According to optB86b-vdW, a 3-layer stack of H-MoTe2 in AbA BcB CbC stacking (stacking listed bottom to top, anions in uppercase) (remark: not checked against measurements) has a mean electrostatic potential at layer 2's atoms minus layer 1's (from the bottom) of -44.2 mV and a mean electrostatic potential at layer 3's atoms minus layer 2's (from the bottom) of -10.8 mV.
At the r2SCAN + a Boltzmann size-effect model level, Nb3Be2 (P4/mbm) ((101) top surface, current along [010], single crystal with fully diffuse surfaces) (remark: not checked against measurements; its bulk resistivity comes from a calculation that missed its lab check) shows a square-wire resistivity at 295 K (5 nm wide) of 72.3 μΩ cm, a square-wire resistivity at 295 K (10 nm wide) of 59.6 μΩ cm and a square-wire resistivity at 295 K (20 nm wide) of 53.6 μΩ cm.
According to rev-vdW-DF2, an overlayer of CH₃C on Si-terminated HfSi(210) (b < c < a setting) (slab area 1.07 × 10⁻¹⁴ cm² per cell) (remark: not checked against measurements) has a mean formation energy per adsorbate (8.4 per nm², against CH4(g) and H2(g)) of 2.10 eV, a mean formation energy per adsorbate (9.4 per nm², against CH4(g) and H2(g)) of 2.27 eV, a mean formation energy per adsorbate (10.3 per nm², against CH4(g) and H2(g)) of 2.46 eV and a mean formation energy per adsorbate (11.2 per nm², against CH4(g) and H2(g)) of 2.61 eV.
At the HSE level, the Znᵢ defect in α-aluminium trifluoride (remark: a lower state may be missing; the host's gap may be too narrow; this method missed its lab check) shows a transition level above valence band (+2/+1) of 6.46 eV, a transition level below conduction band (+2/+1) of 4.07 eV, a transition level above valence band (+1/0) of 7.34 eV and a transition level below conduction band (+1/0) of 3.20 eV.